DFT-r2SCAN run on Zr₂Nb₃Co₄CuSn₅ (I-4m2), temperature: 300 finished: largest eigenvalue of κ_lat (r2SCAN, phonon BTE, T = 300 K) = 14.92 W/m·K, isotopically pure average lattice thermal conductivity at room temperature (r2SCAN, BTE) = 12.90 W/m·K, proportion of heat-carrying phonon scattering due to four-phonon interactions in an r2SCAN BTE calculation at room temperature = 3.1 %, cutoff MFP giving half of the total lattice thermal conductivity at room temperature by the BTE with the r2SCAN meta-GGA = 46.2 nm, r2SCAN phonon thermal conductivity in the a direction at room temperature from Boltzmann transport theory = 14.92 W/m·K, κ_lat,b (300 K, BTE, r2SCAN) = 14.92 W/m·K
DFT-r2SCAN run on FeSi3 (P21/m) finished: compression modulus = 156 GPa